Computed values

TbPdIn in P-62m by DFT-PBE -> ρ_calc 9.44 g/cc, energy above the lowest-energy combination of other phases -39 meV atom⁻¹, density of states at the Fermi level 0.88 per eV per atom